First-principles data

We ran r2SCAN+D4 on monoclinic ordered Mg$_{0.2}$Cd$_{0.4}$Zn$_{0.4}$S [#8] and found that its electron effective mass is 0.20 m_e.